Calculated properties

Si at the (10-12)[1-210] symmetric tilt grain boundary in hcp Ru, one solute atom per 0.69 nm² / DFT-r2SCAN (remark: this method missed its lab check) / E_seg at the most favorable segregation site, relative to a substitutional site in bulk Ru (negative if bound) -1.07 eV